Formula	Space group	Theory	Remark	Energy of formation [eV per atom]
SrLa2O4	C2/m	rVV10	-	-3.29
AgCuIn4	P4/mmm	LDA	-	-0.05
BaAgInSn2	Imm2	r2SCAN+SOC	-	-0.47
Na3Ag2AuC6	C2/m	r2SCAN+SOC	-	0.25
ordered Nb0.5Ta0.5Al3	P4/mmm	MS2	doubtful: it includes the strain energy of another functional's geometry	-0.38
Ti5Nb	P6/mmm	r²SCAN	-	0.04
ordered Zr0.5Hf0.5N	R-3m	PET-OMAD-S (machine-learned potential)	-	-1.97
BaMgAuAg	R3m	HSE06	-	-0.46